## Pt(MeCp)Me3 adsorbed on Ge(100)-(2×1), with one Cl on each dimer atom, coverage 0.78 per nm², intact
r2SCAN+rVV10 results
minimum nonbonded H(ads)···Cl(surf) distance: 2.80 Å
largest Pt-C bond length change upon adsorption: 0.025 Å

## HNMe2 adsorbed on β-Si3N4(0001) with 6.0 Cl and 6.0 NH per nm², not dissociated, surface concentration 0.67E14 cm-2
r2SCAN+rVV10 results
minimum nonbonded H(ads)···Cl(surf) distance: 2.86 Å